Computed values

Sc$_{4}$IrPt$_{2}$Zn (space group R-3m), magnesium at the scandium position (8-fold site), site fraction 1/16 / HSE06 / density of states within about 0.4 eV of the Fermi level: 0.349 states/eV per atom
Ni$_{3}$In (space group P6$_{3}$/mmc), iron at the nickel position, site fraction 1/18 / PBEsol / density of states within about 0.4 eV of the Fermi level: 1.066 states/eV per atom / spin polarisation near the Fermi level: -22.48 % / net spin moment of the cell: 5.463 μB / largest spin moment on one atom: 2.784 μB
YCu$_{2}$Al$_{3}$ (space group P6/mmm) / r2SCAN / density of states within about 0.4 eV of the Fermi level: 0.256 states/eV per atom
Cu$_{2}$AgIn$_{2}$Sn (space group P-4m2) / HSE06 / density of states within about 0.4 eV of the Fermi level: 0.297 states/eV per atom
CaNi$_{4}$O$_{8}$ (space group R-3m) / r2SCAN / density of states within about 0.4 eV of the Fermi level: 0.373 states/eV per atom / spin polarisation near the Fermi level: 19.71 % / largest spin moment on one atom: 1.613 μB
V$_{5}$Al$_{2}$C$_{3}$ (space group R-3m), neutral carbon vacancy (site 1 of 2), periodic cell with 40 atoms / r2SCAN / density of states within about 0.4 eV of the Fermi level: 0.532 states/eV per atom
HfV$_{3}$C$_{4}$ (space group R-3m) / r²SCAN+SOC / density of states within about 0.4 eV of the Fermi level: 0.453 states/eV per atom
HfPt$_{6}$Ga (space group P4/mmm) / TM / density of states within about 0.4 eV of the Fermi level: 0.479 states/eV per atom
Sc$_{3}$Ag$_{4}$Ge$_{2}$ (space group P31m), neutral silver vacancy (9-fold site), periodic cell with 27 atoms / HSE06 / density of states within about 0.4 eV of the Fermi level: 0.400 states/eV per atom
YNiCuZn (space group R3m), neutral Ni-on-Y antisite, 32-atom cell / HISS / density of states within about 0.4 eV of the Fermi level: 0.408 states/eV per atom
Mg$_{3}$Y$_{3}$CuZnAl (space group P-6) / HSE06 / density of states within about 0.4 eV of the Fermi level: 0.531 states/eV per atom
La$_{3}$YPt$_{8}$ (space group Cm) / r2SCAN / density of states within about 0.4 eV of the Fermi level: 0.470 states/eV per atom
Ta$_{3}$Si$_{5}$C$_{8}$ (space group Pm) / PBEsol / density of states within about 0.4 eV of the Fermi level: 0.351 states/eV per atom
YHf$_{2}$Ni$_{9}$ (space group C2/m) / rMS-RPBEl / density of states within about 0.4 eV of the Fermi level: 0.955 states/eV per atom
SrMgInAl$_{2}$ (space group Imm2), neutral aluminum on the magnesium site, periodic cell with 25 atoms / r2SCAN / density of states within about 0.4 eV of the Fermi level: 0.253 states/eV per atom
TaMo3S7Se (space group P3m1) / HSE06+D3(BJ) / density of states within about 0.4 eV of the Fermi level: 0.155 states/eV per atom
HfTa$_{2}$Cr$_{8}$Al (space group P3m1) / vdW-DF3-opt2 / density of states within about 0.4 eV of the Fermi level: 0.817 states/eV per atom
TaMo4CN4 (space group P3m1), Cr substituting for Mo (site 1 of 4), 6.25% Cr / HSE06 / density of states within about 0.4 eV of the Fermi level: 0.284 states/eV per atom / spin polarisation near the Fermi level: 0.88 % / net spin moment of the cell: 2.731 μB / largest spin moment on one atom: 2.710 μB
Pd4Au3Al (space group I4/mmm) / r²SCAN+SOC / density of states within about 0.4 eV of the Fermi level: 0.299 states/eV per atom
Au$_{7}$Ag$_{5}$ (space group C2/m) / HSE06 (remark: doubtful) / density of states within about 0.4 eV of the Fermi level: 0.209 states/eV per atom
Co$_{3}$BSn (space group Pm-3m) / WC / density of states within about 0.4 eV of the Fermi level: 0.814 states/eV per atom
Mg$_{5}$Pd$_{2}$Cu (space group Pbam), aluminum at the magnesium position (13-fold site), site fraction 1/20 / HISS / density of states within about 0.4 eV of the Fermi level: 0.276 states/eV per atom
MgAu$_{2}$Bi (space group P4/mmm) / r²SCAN+SOC (remark: doubtful) / density of states within about 0.4 eV of the Fermi level: 0.341 states/eV per atom
PtIn (space group Pm-3m) / rVV10 / density of states within about 0.4 eV of the Fermi level: 0.418 states/eV per atom
Hf$_{2}$TiS$_{2}$Se$_{4}$ (space group P-3m1) / MVS (remark: doubtful: the average over energy may be far from the value at the Fermi level itself, and can even change the other way) / density of states within about 0.4 eV of the Fermi level: 0.171 states/eV per atom
Pd5Au2Cu (space group Pbam), neutral Pd vacancy (site 3 of 3), 32-atom cell / HISS / density of states within about 0.4 eV of the Fermi level: 0.474 states/eV per atom
Ga$_{3}$Al$_{3}$N$_{4}$As$_{2}$ (space group P3m1), neutral gallium vacancy (next to 4 N), periodic cell with 36 atoms / LDA / density of states within about 0.4 eV of the Fermi level: 0.104 states/eV per atom
SrIn$_{5}$ (space group F-43m), silver at the indium position (6-fold site), site fraction 1/20 / PBEsol (remark: doubtful) / density of states within about 0.4 eV of the Fermi level: 0.498 states/eV per atom
PdNi$_{5}$Se$_{8}$ (space group I-4m2), neutral palladium on the selenium site (next to 4 Ni), periodic cell with 28 atoms / PBEsol / density of states within about 0.4 eV of the Fermi level: 0.546 states/eV per atom
Ge$_{5}$Te$_{6}$ (space group C2/m) / HSE06 / density of states within about 0.4 eV of the Fermi level: 0.446 states/eV per atom
ZrTa$_{3}$V$_{8}$ (space group P3m1) / HSE06 / density of states within about 0.4 eV of the Fermi level: 0.936 states/eV per atom
Ta$_{2}$Te$_{3}$, sulfur at the tellurium position (site 1 of 3) in a sheet, site fraction 1/18 / TM / density of states within about 0.4 eV of the Fermi level: 0.357 states/eV per atom